DFT results

ZnInF$_{5}$ (zinc indium fluoride) [C2/c] / r2SCAN+SOC / VB spin splitting 0.00 meV / valence-band linear Rashba/Dresselhaus spin-splitting coefficient 0.00 eV Å / spin splitting Δ$_{CB}$ 0.00 meV / spin-splitting coefficient α for conduction electrons 0.00 eV Å
Bi$_{3}$O$_{4}$At [P4/mmm] / r2SCAN+SOC / VB spin splitting 0.00 meV / valence-band linear Rashba/Dresselhaus spin-splitting coefficient 0.00 eV Å / spin splitting Δ$_{CB}$ 0.00 meV / spin-splitting coefficient α for conduction electrons 0.00 eV Å
Rb2TiI4Br2 [C2/m] / r2SCAN+SOC / VB spin splitting 0.00 meV / valence-band linear Rashba/Dresselhaus spin-splitting coefficient 0.00 eV Å / spin splitting Δ$_{CB}$ 0.00 meV / spin-splitting coefficient α for conduction electrons 0.00 eV Å
Tl$_{4}$BiCl$_{7}$ (thallium bismuth chloride) [C2/m] / r2SCAN+SOC / VB spin splitting 0.00 meV / valence-band linear Rashba/Dresselhaus spin-splitting coefficient 0.00 eV Å / spin splitting Δ$_{CB}$ 0.00 meV / spin-splitting coefficient α for conduction electrons 0.00 eV Å
SiP$_{2}$S$_{6}$ [R3] / r2SCAN+SOC / VB spin splitting 6 meV / spin splitting Δ$_{CB}$ 0.00 meV
potassium trisulfide [Cmc2$_{1}$] / r2SCAN+SOC / VB spin splitting 3 meV / spin splitting Δ$_{CB}$ 0.00 meV
C$_{13}$H$_{13}$Cl$_{2}$NO [P2$_{1}$] / r2SCAN+SOC / VB spin splitting 0.00 meV / spin splitting Δ$_{CB}$ 0.00 meV
Nb$_{3}$TeI$_{7}$ [P6$_{3}$mc] / r2SCAN+SOC / VB spin splitting 0.00 meV / spin splitting Δ$_{CB}$ 0.00 meV